First-principles data

MgZrCo₂ (Fm3̄m) (+3% (110) biaxial strain) was studied in PET-OMat-S (machine-learned potential), where its elastic strain energy equals 17.56 meV atom⁻¹ and its avg. in-plane stress (+ = tension) equals 5.976 GPa.